[DD-PBE0 on HSE06 geometries] rutile SnO2, N replacing O next to N replacing O, charge 0, spin 1, about C2h symmetry, nucleus: Sn with 6 O at 2.06 to 2.07 Å, 3.79 Å from the atom with the most spin, mean of 4 alike (remark: the isotropic part lacks core polarization): isotropic ¹¹⁹Sn hyperfine coupling a = 6.46 MHz, axial ¹¹⁹Sn hyperfine coupling b (A∥ = a + 2b) = -0.58 MHz
[r2SCAN on HSE06 geometries] baddeleyite-type HfO2, Sn replacing Hf next to Ta replacing Hf, charge 0, spin 1/2, about C1 symmetry, nucleus: Sn with 7 O at 2.05 to 2.44 Å, part of the defect and with the most spin (remark: this charge is never the stable one; the isotropic part lacks core polarization): isotropic ¹¹⁹Sn hyperfine coupling a = -24387 MHz, axial ¹¹⁹Sn hyperfine coupling b (A∥ = a + 2b) = -55.9 MHz